[HSE06 hybrid DFT] InGa3P2As2 (R3m): calculated smallest direct gap = 0.966 eV